Computed values

| crystal | case | functional | remark | result |
|---|---|---|---|---|
| clean amorphous HfO2 | reaction [C6H5N]H* + Hf(NMe2)4 → [C6H5N]Hf(NMe2)3* + HNMe2 (Hf(NMe2)4 = tetrakis(dimethylamido)hafnium) at a full inhibitor layer of aniline (bound by aniline → C6H6N* + H*; 1.7 per nm²), less one molecule per cell,, surface cell area 1.19 nm², p = 10 Pa | transition-state theory on rev-vdW-DF2//r²SCAN+rVV10 | not checked against measurements; one patch of a glass that a learned potential made; the reference layer relaxed to a lower form; with estimated vibrations | log10 of the net rate per site in s⁻¹, ignoring competing reactions (150 °C) -0.6; log10 of the net rate per site in s⁻¹, ignoring competing reactions (250 °C) 2.0; log10 of the net rate per site in s⁻¹, ignoring competing reactions (350 °C) 3.6 |
| amorphous SiO2 film surface with an areal OH density of 4.1/nm² | reaction O-H* + Hf(NMe2)4 → O-Hf(NMe2)3* + HNMe2 (Hf(NMe2)4 = tetrakis(dimethylamido)hafnium) at a full inhibitor layer of (dimethylamino)dimethyl(octyl)silane (bound by SiMe2(nOct)(NMe2) + H* → SiC10H23* + C2H7N; 2.8 per nm²), surface cell area 1.45 nm², p = 10 Pa | transition-state theory on HSE06-D3(BJ)//r²SCAN+rVV10 | not checked against measurements; a higher saddle may lie on the way; an unconfirmed saddle; one patch of a glass that a learned potential made; the separated products may be too high; the slab has a lower form; with estimated vibrations | log10 of the net rate per site in s⁻¹, ignoring competing reactions (150 °C) -30.7; log10 of the net rate per site in s⁻¹, ignoring competing reactions (250 °C) -25.9; log10 of the net rate per site in s⁻¹, ignoring competing reactions (350 °C) -22.5 |
| bare copper(111) | reaction Ru(chd)(CO)3 → Ru(CO)3* + chd* (Ru(chd)(CO)3 = tricarbonyl(1,3-cyclohexadiene)ruthenium) at a full inhibitor layer of butanethiol (bound by BuSH → C4H9S* + ½ H2; 6.1 per nm²), surface cell area 1.48 nm², p = 10 Pa | transition-state theory on rev-vdW-DF2//r²SCAN+rVV10 | not checked against measurements; a surface atom is drawn up, over an unknown barrier; from a constrained structure, not a true saddle; its electronic state is in doubt; the final products' energy is unknown; the top may be a constrained point on the way into the layer; with estimated vibrations | log10 of the net rate per site in s⁻¹, ignoring competing reactions (150 °C) -40.7; log10 of the net rate per site in s⁻¹, ignoring competing reactions (250 °C) -33.3; log10 of the net rate per site in s⁻¹, ignoring competing reactions (350 °C) -28.2 |
| (2×1)-O/W(110) with 1/2 ML of O at 3-fold sites | reaction MoO2Cl2 → MoO2Cl* + Cl* at a full inhibitor layer of (dimethylamino)trimethylsilane (bound by SiMe3(NMe2) → SiC3H9* + C2H6N*; 1.2 per nm²), less one molecule per cell,, surface cell area 1.70 nm², p = 10 Pa | transition-state theory on rev-vdW-DF2//r²SCAN+rVV10 | not checked against measurements; from a constrained structure, not a true saddle; the product can fall back, so it assumes a further step that takes 1 s; with estimated vibrations | log10 of the net rate per site in s⁻¹, ignoring competing reactions (250 °C) 3.6; log10 of the net rate per site in s⁻¹, ignoring competing reactions (400 °C) 2.2; log10 of the net rate per site in s⁻¹, ignoring competing reactions (550 °C) -0.7 |